DFT results

Ti6CSb2(101) (Fm-3m, no. 225), 19.1 Å film by HSE06 hybrid DFT -> D(E) averaged from about 0.2 eV below to about 0.2 eV above E_F 0.623 states/eV per atom
LuLaO2 (R-3m, no. 166) by HSE06 hybrid DFT -> D(E) averaged from about 0.2 eV below to about 0.2 eV above E_F 0.137 states/eV per atom
AgPSe (Pnma), (100) surface, 6.1 Å film by DFT-LDA -> D(E) averaged from about 0.2 eV below to about 0.2 eV above E_F 0.141 states/eV per atom
Au5Sn4(001) (I4/m, no. 87), 8.1 Å film by OFR2 (remark: doubtful) -> D(E) averaged from about 0.2 eV below to about 0.2 eV above E_F 0.410 states/eV per atom